{"compound": "α-cristobalite SiO2(101) with 4.9 single silanols per nm²", "system": "N atom (in C10H29N4Ta; bonded to C and Ta) of reacted Ta(NtBu)(NMe2)3 (turned into C10H29N4Ta (with H2 from the slab, on O)), coverage 0.61 per nm²", "method": "HSE06 ΔSCF on r2SCAN+rVV10 geometries", "remark": "its lab check passed, but had no case like this; other products may be lower", "core-level N 1s binding energy (from the vacuum level of the adsorbate-free surface, calibrated to one measured line) [eV]": 402.92}
{"compound": "aqueous deprotonation step [WO(OH)4(H2O)]⁻ → [WO(OH)5]²⁻ + H⁺", "method": "PBE0-D3(BJ)/SMD//B3LYP-D4 with 12 explicit outer waters", "remark": "the same calculation in ωB97M-V/SMD missed its lab check; the method's mean absolute error on like measurements is 2.2 log units", "pKa at 25 °C": 10.2}
{"compound": "amorphous In-Ga-Zn-O (In:Ga:Zn = 1:3:6)", "system": "Ga atom (bonded to 4 O; 3.76 Å from the defect) at an O vacancy holding one H (charge +1; as H on metal; the missing O was bonded to 2 In, 1 Ga and 1 Zn; nearest metals In at 1.8 Å, Zn at 2.2 Å, Ga at 2.2 Å, In at 2.5 Å and Zn at 3.4 Å)", "method": "DFT-r2SCAN", "remark": "not checked against measurements; a learned potential made the glass; includes a lasting rearrangement of the glass; without the cell's charged background, about 0.2 eV higher per unit of positive charge; with the core hole its sign may differ", "initial-state Ga 1s binding-energy shift (relative to its element's mean in the defect-free film) [eV]": -0.10, "initial-state Ga 1s binding-energy shift (relative to the same atom without the defect) [eV]": 0.33}
{"compound": "O2* → 2 O* on Ni(111)", "method": "rev-vdW-DF2", "remark": "not checked against measurements", "reaction energy (each species adsorbed separately) [eV]": -3.28}
{"compound": "Cl-terminated Ge(111) with one Cl per top-layer Ge atom", "system": "etch step (*Ge)GeCl3 + HCl(g) → *GeH + GeCl4(g) (HCl breaking the last Ge-Ge back bond; once the site has reacted with 2 HCl), 1.25 nm² cell", "method": "RPBE//r2SCAN+rVV10", "remark": "not checked against measurements; includes the strain of a crowded layer", "adsorption energy before reaction (negative if bound) [eV]": 0.07}
{"compound": "bare monoclinic HfO2(-111)", "system": "ordered monolayer of the phosphonic acid C8H19O3P (R-PO(OH)2 → RPO3H* + H*, R = octyl, H* on a surface anion), 2.29 molecules per nm², 1 per cell", "method": "BEEF-vdW on rev-vdW-DF2 geometries", "remark": "this kind of calculation missed its lab check; such changes were mostly too negative; protons moved, so the layer isn't quite the equation's product", "change in work function on coating (the step in the vacuum level, with no band bending) [eV]": -1.18}
{"compound": "6.25 cat% Y-doped polar orthorhombic ZrO2 (Pca21) with charge-compensating vacancies on 1.56% of the oxygen sites and dopants sequentially filling neighboring cation layers perpendicular to the c axis", "system": "stress-free, Zr30Y2O63 cell, uniform polarization reversal with oxygen crossing the cation planes, through Pbcm", "method": "DFT-r2SCAN", "remark": "the same calculation in r2SCAN+rVV10 missed its lab check; real films switch at far lower fields", "intrinsic coercive field from the path's steepest slope (forward) [MV/cm]": 15.4, "intrinsic coercive field from the path's steepest slope (backward) [MV/cm]": 15.4}
{"compound": "Ge1 Pt1 Y1", "space_group": "Pnma, no. 62", "system": "r2SCAN structure, axes b < a < c", "method": "LAK", "ballistic conductance per area (across the (001) plane) [×10¹⁵ S/m²]": 0.338, "ballistic conductance per area (across the (100) plane) [×10¹⁵ S/m²]": 0.386, "ballistic conductance per area (across the (010) plane) [×10¹⁵ S/m²]": 0.543, "ballistic conductance per area (across the (110) plane) [×10¹⁵ S/m²]": 0.500, "ballistic conductance per area (across the (101) plane) [×10¹⁵ S/m²]": 0.367, "ballistic conductance per area (across the (011) plane) [×10¹⁵ S/m²]": 0.506}